DFT results

[r2SCAN meta-GGA] C at the Σ9 (114)[1-10] symmetric tilt grain boundary in bcc Mo, interstitial, 2.37 solute atoms per nm²: shortest C-Mo contact = 2.16 angstrom, Bader charge of the C solute = -1.53 e, normal expansion relative to the clean grain boundary = 0.10 angstrom